{"compound": "In₂Ga₃SbAs₄", "space_group": "R3m", "method": "HSE06", "enthalpy of formation [eV per atom]": -0.3}
{"compound": "Pd₃TeS₃Se₂", "space_group": "P3m1", "method": "r²SCAN+D3(BJ)", "enthalpy of formation [eV per atom]": -0.3}
{"compound": "Ba₂ZnPb", "space_group": "Fm3̄m", "method": "SevenNet-0 (machine-learned potential)", "enthalpy of formation [eV per atom]": -0.4}
{"compound": "LaCoNiP2", "space_group": "I-4m2", "method": "PBEsol", "enthalpy of formation [eV per atom]": -1.0}
{"compound": "Ga₄TiO₈", "space_group": "C2/m", "method": "SevenNet-0 (machine-learned potential)", "enthalpy of formation [eV per atom]": -2.2}
{"compound": "HfSc₃Ga₄Sb₄", "space_group": "I4mm", "method": "r²SCAN-L", "enthalpy of formation [eV per atom]": -0.5}
{"compound": "CaAg₂O₄", "space_group": "I4₁/a", "method": "r2SCAN", "enthalpy of formation [eV per atom]": -1.1}
{"compound": "AgCu", "space_group": "Pm-3m", "method": "OFR2", "enthalpy of formation [eV per atom]": 0.1}
{"compound": "ordered Ta₅Si₀.₅Ge₀.₅", "space_group": "C2/m", "method": "rev-vdW-DF2", "remark": "doubtful: it includes the strain energy of another functional's geometry", "enthalpy of formation [eV per atom]": -0.1}
{"compound": "Ta₂VN₃", "space_group": "Amm2", "method": "optB86b-vdW", "enthalpy of formation [eV per atom]": -1.3}
{"compound": "Ge₂CN₄", "space_group": "Aea2", "method": "PET-OMAD-S (machine-learned potential)", "enthalpy of formation [eV per atom]": 0.0}
{"compound": "ScIrGa", "space_group": "P-6m2", "method": "r2SCAN", "enthalpy of formation [eV per atom]": -0.9}